DFT results

crystal, space group, method, remark, result
NiPO₄, "C2, no. 5", r²SCAN+U, -, magnetisation 0.16 T; spin polarisation at Fermi level 100 %
Mg2In7, P-31m, r2SCAN, -, formation energy -0.04 eV/atom
ScCu₃Se₃, "R-3, no. 148", r2SCAN, -, mean Bader basin volume (Cu) 13.4 Å³; mean Bader basin volume (Sc) 10.9 Å³; mean Bader basin volume (Se) 26.1 Å³
Mg14NiZn, P-6m2, r2SCAN, -, formation energy 0.03 eV/atom
In₉Mg₂Sr, "P4/mmm, no. 123", r2SCAN, -, states at the Fermi level 0.44 per eV per atom
Tl3NpI8, C222, r²SCAN+U, -, mean Bader basin volume (Tl) 31.7 Å³; mean Bader basin volume (Np) 21.5 Å³; mean Bader basin volume (I) 53.5 Å³
Ga₄Ni₃MnY₂, "P-4m2, no. 115", r2SCAN, -, largest spin moment within a sphere 3.66 μB
Al₇Th₂, "Pbam, no. 55", r2SCAN, "metallic, and in good metals electrons carry most of the heat", bulk over shear modulus 1.48; longitudinal sound speed 5.40 km/s; transverse sound speed 3.22 km/s; mean sound speed 3.56 km/s; Debye temperature 386 K; minimum lattice thermal conductivity 0.87 W/(m K)